Calculated properties

According to scalar-relativistic PBE0, an isolated pair of neutral H and Kr atoms (lowest electronic state found, relative to the separate atoms) (remark: not checked against measurements) has a pair interaction energy at an interatomic distance of 0.05 Å of 6967.3 eV, a pair interaction energy at an interatomic distance of 0.07 Å of 4367.1 eV, a pair interaction energy at an interatomic distance of 0.1 Å of 2565.2 eV, a pair interaction energy at an interatomic distance of 0.125 Å of 1790.4 eV, a pair interaction energy at an interatomic distance of 0.15 Å of 1304.0 eV and a pair interaction energy at an interatomic distance of 0.2 Å of 749.7 eV. At the optB88-vdW//rev-vdW-DF2 level, the reaction NbF5(g) + 2 SiCl4(g) + 13/2 H2(g) → NbSi2(s) + 8 HCl(g) + 5 HF(g) (remark: this method missed its lab check, putting depositions too far uphill) shows an electronic contribution to the reaction energy of 9.99 eV, a reaction free energy at 200 °C with each gas at 1 bar of 7.68 eV, a reaction free energy at 300 °C with each gas at 1 bar of 7.13 eV and a reaction free energy at 400 °C with each gas at 1 bar of 6.59 eV. According to rev-vdW-DF2 on r2SCAN+rVV10 geometries, one Pt atom on free-standing pristine monolayer 1H-MoSe2 (remark: the same calculation in r2SCAN+rVV10 missed its lab check) has a binding energy at the most stable site, relative to the free atom (positive = bound) of 2.95 eV. According to rev-vdW-DF2 on r2SCAN+rVV10 geometries, the reaction Si-O + NH3 → Si-NH2 + H-O of one molecule with one Si-O bond in OSG network (SiCOH) of composition Si$_{30}$C$_{10}$O$_{55}$H$_{30}$ with a third as many CH3 groups as silicon atoms (attack at the Si of one SiO4 unit, 1.61 Å bond taken as typical, leaving O shared by 2 Si with a bridging angle of 132°) (remark: not checked against measurements; the glass is a bond-switching model) has a reactant complex energy with respect to the isolated molecule and the empty glass of -0.30 eV. According to DFT-LDA, an antiparallel bilayer of boron phosphide on MoS2 in AbA Ba stacking (sites labeled bottom to top, uppercase for anions and lowercase for cations, strained to the same lattice parameter) (remark: not checked against measurements) has an E$_{v}$ vs. top-surface vacuum level of -5.291 eV and a CBM energy referenced to the top-surface vacuum level of -4.486 eV. At the ωB97M-V//r2SCAN+rVV10 level, the reaction O-H* + Ru(acac)2(CO)2 → O-Ru(acac)(CO)2* + Hacac (Ru(acac)2(CO)2 = bis(acetylacetonato)dicarbonylruthenium) at a full inhibitor layer of (dimethylamino)trimethylsilane (bound by SiMe3(NMe2) + H* → SiC3H9* + C2H7N; 0.7 per nm²) on SiOCH model surface of methylated a-SiO$_{2}$ (2.8 Si-CH$_{3}$/nm², 1.4 OH/nm²) (supercell area of 1.45 nm²) (remark: not checked against measurements; one patch of a glass that a learned potential made; the slab may have a lower form) shows an E(adsorbed products) − E(separated reactants) of 0.17 eV and an overall reaction energy, separated reactants to separated products of 1.56 eV. At the PBEsol + Boltzmann transport with a constant mean free path level, Cu3Ti-type SnCu$_{3}$ (relaxed using the r2SCAN functional, a the shortest axis and b the longest) (remark: not checked against measurements) shows a transverse orbital magnetoresistance ratio averaged over three axes for field times mean free path of 100 T nm of 2.5 %, a transverse orbital magnetoresistance ratio averaged over three axes for field times mean free path of 1000 T nm of 48 %, a longitudinal orbital magnetoresistance Δρ/ρ at Bℓ = 100 T nm, averaged over three axes of 1.2 % and a longitudinal orbital magnetoresistance Δρ/ρ at Bℓ = 1000 T nm, averaged over three axes of 23 %. At the r2SCAN meta-GGA level, (111) cleavage with Ir replacing Al atoms at the fracture plane in aluminum (space group Fm$\bar{3}$m, No. 225) (1 Ir per 4 primitive in-plane unit cells (planar density 3.63 × 10¹⁴ cm⁻²), electrically neutral cell, fracture plane between layers initially 2.30 Å apart) (remark: this method missed its lab check) shows a change in relaxed cleavage energy per iridium atom (energy of segregation from the crystal to the cleaved surface, negative means embrittlement) of 0.22 eV and a relative change in relaxed work of separation with respect to the pure crystal of 6.8 %. According to r2SCAN with HSE06 band edges, an interstitial Cl atom (Cl$_{\mathrm{i}}$) in YAG (YAG) (best-case growth conditions for incorporation, μ_Cl = -1.2 eV with the elemental standard state as zero) (remark: a lower state may be missing; not checked against measurements) has a formation energy (charge +1, Fermi level at VBM) of 3.98 eV. At the r2SCAN+rVV10 level, wurtzite-type GaN with strontium substituted on 12.5% and germanium on 12.5% of the cation sites (zero pressure, one Ga$_{36}$Sr$_{6}$Ge$_{6}$N$_{48}$ SQS) shows an average Bader charge of Ga of 1.64 e, an average Bader charge of Ge of 2.03 e, an average Bader charge of Sr of 1.43 e and an average Bader charge of N of -1.66 e. According to r2SCAN meta-GGA, a Ga atom (bonded to 4 O; 2.84 Å from the defect) at an O vacancy holding one H (charge -1; as H on metal; the missing O was bonded to 2 In and 2 Zn; nearest metals In at 1.7 Å, Zn at 1.9 Å, Zn at 2.0 Å, Zn at 2.6 Å and Zn at 3.3 Å) in amorphous In-Ga-Zn-O (In:Ga:Zn = 1:1:2) (remark: such values missed their lab check; a learned potential made the glass; it may ionize in a larger cell; metals trap two of the electrons, and in HSE06 such forms are almost never as stable as charge +1; includes a lasting rearrangement of the glass) has a C_Q (e²qQ/h) of ⁷¹Ga of -20.9 MHz and a quadrupolar asymmetry of 0.54. At the r2SCAN meta-GGA level, interstitial Mg in amorphous Ta$_{4}$N$_{5}$ (relaxed from the largest voids, site-averaged) (remark: a learned potential made the glass) shows a net atomic charge of Mg from Bader analysis, saddle point of the easiest hop of 1.68 e, an atoms-in-molecules (AIM) volume of Mg at the saddle of the easiest diffusion jump of 5.2 Å3, a local magnetic moment of Mg at the transition state of the lowest-barrier jump of 0.0 μ_B and a distance from Mg to its nearest atom at the easiest hop's saddle of 1.99 angstrom. At the rev-vdW-DF2 level, SiHCH$_{3}$* → CH$_{3}$* + SiH* on Si-terminated RhSi(011) (MnP type, lattice parameters b < a < c) (remark: this method missed its lab check) shows an activation energy from the adsorbed reactant of 0.89 eV. According to r2SCAN+rVV10, the reaction Si-CH3 + H2O → Si-OH + CH4 of one molecule with one Si-CH3 bond in hydrogenated amorphous SiCN with 39 atomic percent hydrogen (simulated as Si$_{36}$N$_{22}$C$_{28}$H$_{54}$) (in the product state for a single 1.87 Å bond selected for its low transition-state energy, attacked Si coordinated by 2 N and 2 C, leaving C by 3 H and 1 Si at 109°, 110° and 114° to that bond) (remark: the glass is a bond-switching model) has an atoms-in-molecules (AIM) charge on the Si undergoing attack of 3.02 e and a partial charge (Bader) on the molecule's O of -1.43 e. At the RPBE-D3//r2SCAN+rVV10 level, benzaldehyde adsorbed on Si(100)-(2×1), with one OH and one H on each dimer, and every OH on the same side of the row (coverage 0.85 per nm², reacted: its O on 1 Si, 1 of its C on 1 Si, inserted into a surface bond, and in the surface 1 Si-Si bond opened) (remark: not checked against measurements; other products may be lower) shows an adsorption energy of the reacted state relative to the gas-phase molecule (negative if exothermic) of -1.28 eV. At the LC-ωPBE-D3(BJ)/SMD//B3LYP-D4 level, the aqueous cleavage of the Si-Si bond of SiH-Si at a corner of a ten-atom cage cut from silicon and capped with H, as on a (111) face (a cluster model of silicon) by HF (3 further explicit waters, etchant at 1 mol/L, an alternative to the lowest path found, direct path with no adduct) (remark: this method missed its lab check) shows a ΔG‡ at 25 °C (maximum rise in G from the reactants or any prior minimum) of 148.9 kJ/mol. At the r2SCAN+rVV10//rev-vdW-DF2 level, the (110) facet of CoSi$_{2}$, Co/Si-terminated, with adsorbed OH (A = 1.21 nm²) (remark: not checked against measurements; the surface itself rearranges; at best metastable in rev-vdW-DF2; may be far too high, as forms that rebuild the surface were set aside) shows an E$_{f}$ per adsorbate at 14.8 nm⁻² (average, referenced to H$_{2}$O(g) and H$_{2}$(g)) of -0.85 eV. At the ωB97M-V//ωB97X-D3(BJ) level, gaseous MgBr(NH2) (name: amidobromomagnesium) shows a N 2p contribution to the hole orbital after ionisation without geometry relaxation of 98 % and an rms radius of the orbital vacated by ionization without geometry relaxation of 1.2 angstrom. According to r2SCAN meta-GGA, an O atom (bonded to 1 In, 1 Ga and 1 Zn at 1.79 to 2.08 Å) in amorphous In-Ga-Zn-O (In:Ga:Zn = 2:2:1) (quenched sample no. 1, free of defects) (remark: such values missed their lab check; a learned potential made the glass) has a C_Q (e²qQ/h) of ¹⁷O of 5.23 MHz and a quadrupolar asymmetry of 0.65. At the ωB97M-V//ωB97X-D3(BJ) level, the gas-phase fragmentation of precursor ion ZrCl$_{2}$(OH)⁺ to product ion ZrCl$_{2}$⁺ and neutral OH (remark: not checked against measurements) shows an E$_{diss}$ at 0 K of 5.50 eV. At the optB88-vdW//rev-vdW-DF2 level, dissociation of adsorbed MoF$_{4}$ into MoF$_{3}$* and F* on Si-terminated Mo$_{3}$Si(110) (remark: this method puts whole depositions too far uphill; a bond is so stretched that an adsorbate may be little more than its pieces) shows a reaction energy with each species adsorbed separately of -0.45 eV. According to HSE06 (partly with r2SCAN force constants) + T-matrix and Boltzmann transport, an interstitial Zn atom (Zn$_{\mathrm{i}}$) in α-alumina (space group R$\bar{3}$c, No. 167) (N$_{defect}$ = 1e20 cm^-3, charge state +2, free-carrier scattering omitted) (remark: the same calculation in r2SCAN missed its lab check on dopants that give free carriers; the defect's scattering is probably a little low) has a lattice thermal conductivity perpendicular to the c axis at 300 K of 27.3 W/(m·K) and a κ$_{ph}$(300 K) along c of 28.9 W/(m·K). At the LAK on r2SCAN geometries level, an O atom (bonded to 4 In; 3.15 Å from the defect) at an O vacancy (charge +2; the missing O was bonded to 4 In and 1 Ga; nearest metals Ga at 2.2 Å, In at 2.2 Å, In at 2.4 Å, In at 2.5 Å and In at 2.6 Å) in indium gallium oxide (amorphous, 3 In per 1 Ga) (remark: such values missed their lab check; a learned potential made the glass; includes a lasting rearrangement of the glass) shows a C_Q (e²qQ/h) of ¹⁷O of 1.90 MHz. At the ωB97X-D3(BJ) level, gaseous Ge(NH2) (name: amidogermanium) shows a harmonic normal-mode frequency no. 1 of 6 counted from the lowest of 486 cm^-1, a harmonic normal-mode frequency no. 2 of 6 counted from the lowest of 703 cm^-1, a harmonic normal-mode frequency no. 3 of 6 counted from the lowest of 718 cm^-1, a harmonic normal-mode frequency no. 4 of 6 counted from the lowest of 1576 cm^-1, a harmonic normal-mode frequency no. 5 of 6 counted from the lowest of 3576 cm^-1 and a harmonic normal-mode frequency no. 6 of 6 counted from the lowest of 3674 cm^-1. At the r2SCAN+rVV10 level, monoclinic (P21/c) Hf0.5Zr0.5O2 with Y on 3.12% of the cation sites, Sc on 3.12% of the cation sites and compensating vacancies on 1.56% of the O sites (stress-free, one quasi-random Hf15Zr15YScO63 cell) shows an average effective coordination number of Sc of 5.9, an average bond length of Sc of 2.111 angstrom, an average effective coordination number of O of 3.4 and an average bond length of O of 2.135 angstrom. At the r2SCAN+rVV10 level, polar orthorhombic (Pca21) Hf0.5Zr0.5O2 with Y on 6.25% of the cation sites, compensating vacancies on 1.56% of the O sites and uncompensated vacancies on 3.12% of the O sites (stress-free, one quasi-random Hf15Zr15Y2O61 cell, uniform polarization reversal with the polar and spacer layers swapping roles) (remark: an electronic state is unsure) shows a cell volume per cation at the saddle point of 33.69 Å3 and a calculated band gap E$_{g}$ (at the transition state) of 1.2 eV. According to a collision-limit estimate on ωB97M-V//PBE0-D3(BJ), the gas-phase reaction [La(NEt2)3]2 → 2 La(NEt2)3 (remark: not checked against measurements) has an upper limit of log10 k∞ (k∞ in s⁻¹) at 200 °C of -2.5, an upper limit of log10 k∞ (k∞ in s⁻¹) at 300 °C of 1.6 and an upper limit of log10 k∞ (k∞ in s⁻¹) at 400 °C of 4.5. According to PBEsol on HSE06 geometries, Zn incorporated on the Ga sublattice (ZnGa) in wurtzite gallium nitride (charge 0, spin 1/2, about Cs symmetry, nucleus: Ga with 4 N at 1.93 to 1.95 Å, 1.94 Å from the atom with the most spin, mean of 2 alike) has a nuclear quadrupole coupling constant (NQCC) of gallium-69 of 6.75 MHz and a N↑ − N↓ in the atom's Voronoi cell of 0.000 electrons. According to optB88-vdW//rev-vdW-DF2, *CH$_{2}$C → *CHC + *H on the Ni/Si-terminated NiSi(111) facet (remark: the same calculation in rev-vdW-DF2 missed its lab check) has an activation energy from the adsorbed reactant of 1.59 eV. At the LC-ωPBE-D3(BJ)/SMD//B3LYP-D4 with no outer waters level, [Cu(H$_{2}$O)$_{6}$]²⁺ + F⁻ = [CuF(H$_{2}$O)$_{5}$]⁺ + H$_{2}$O in aqueous solution (remark: the same calculation in ωB97M-V/SMD missed its lab check; the method's mean absolute error on like measurements is 8.8 log units) shows a log K for binding at 25 °C of 15.3. At the optB88-vdW//rev-vdW-DF2 level, cyclo[CH$_{2}$CH$_{2}$CH$_{2}$CH$_{2}$CH]* + * → cyclo[CH$_{2}$CH$_{2}$CH$_{2}$CHCH]* + H* on IrAl(110) (Al/Ir-terminated) (remark: the same calculation in rev-vdW-DF2 missed its lab check) shows an activation energy from the adsorbed reactant of 0.58 eV. According to r2SCAN+rVV10, monoclinic (P21/c) HfO2 with Be on 3.12% of the cation sites and compensating vacancies on 1.56% of the O sites (clamped to the polar phase's (001) plane at 0% biaxial strain, in its own lowest orientation, one quasi-random Hf31BeO63 cell) has a theoretical density of 9.966 g/cc and an effective infrared-active mode frequency of 346 cm^-1.